DFT results

WRu3Si2 (tungsten ruthenium silicide) [No. 123], (110) surface plane, thickness t = 8.1 Å by r2SCAN -> computed VBM–CBM gap 0.00 eV
intermetallic Pd4Ni, (001) slab, roughly 9 Å in thickness, corresponding to a {100} face of the cubic parent by PBEsol -> computed VBM–CBM gap 0.00 eV
intermetallic WPd4 [No. 87], (001) surface plane, thickness t = 9.6 Å by HSE06 -> computed VBM–CBM gap 0.00 eV
CrTiZrN3 (chromium titanium zirconium nitride) [No. 107], (110) surface plane, thickness t = 6.5 Å by HSE12 -> computed VBM–CBM gap 0.00 eV
LaCo2SiP [No. 107] by r2SCAN -> computed VBM–CBM gap 0.00 eV
ordered Rb0.5K0.5C [No. 62], (010) surface plane, thickness t = 8.6 Å by HSE06 -> computed VBM–CBM gap 3.59 eV
TiVMoCo [F-43m], (110) surface, 6.3 Å film by HISS -> computed VBM–CBM gap 0.00 eV
Mg2HgZnSe4 (magnesium mercury zinc selenide) [No. 8] by r²SCAN50 -> computed VBM–CBM gap 3.84 eV
intermetallic HfZrNb2Sn2 [No. 42] by r2SCAN -> computed VBM–CBM gap 0.00 eV
intermetallic YNi4Ga2Al [No. 166], (10-10) surface plane, thickness t = 3.5 Å by HISS -> computed VBM–CBM gap 0.00 eV
MnFe2ZnN (manganese iron zinc nitride) [No. 123] by LDA -> computed VBM–CBM gap 0.00 eV
Sc2PdSi2 (scandium palladium silicide), (100) slab, ~13 Å thick, indexed on the ordered crystal's axes, outermost Sc replaced by Zr by HISS -> computed VBM–CBM gap 0.00 eV
intermetallic TaTi3V6Cu2 [No. 160] by PBEsol -> computed VBM–CBM gap 0.00 eV
PbClI [P4/nmm], (100) surface, 7.1 Å film by HISS+SOC -> computed VBM–CBM gap 2.64 eV
Ga3NP2 [No. 119], (100) surface plane, thickness t = 7.3 Å by HSEsol -> computed VBM–CBM gap 1.31 eV
intermetallic CoPtNi3 [No. 107] by HSE06 -> computed VBM–CBM gap 0.00 eV